{"compound": "CrInZnS4", "space_group": "Imma", "system": "600 K", "method": "r2SCAN meta-GGA", "frequency ω at which the normalized cumulative κ_L of 100 nm grains reaches 50% [1/cm]": 56, "frequency ω at which the normalized cumulative κ_L of 100 nm grains reaches 90% [1/cm]": 185}